First-principles data

Formula; Space group; System; Method; Remark; Formation energy [eV/atom]
AuGaTe2; Ibam; 2D form, 1 layer thick; r2SCAN+D3(BJ); -; -0.13
IrGa4Al; I4/mcm; -; rev-vdW-DF2; doubtful: it includes the strain energy of another functional's geometry; -0.28
Rb2ScSbTe4; P2/m; -; BLYP; doubtful: it includes the strain energy of another functional's geometry; -0.91
Rb2NbCl4Br2; I4/mmm; -; DFT-PBEsol; -; -1.60
Zr2CSi; Pmn21; -; PET-OMat-S (machine-learned potential); doubtful: it relaxed to a cell whose proportions differ from the given one's by over 8%; -0.54
Li8TeSe3O16; P2; -; DFT-PBEsol; doubtful; -1.46
RhGaSb; F-43m; -; PET-OMat-S (machine-learned potential); -; -0.40
Cd2ZnSeTe2; Cmc21; -; PET-OMAD-S (machine-learned potential); -; -0.45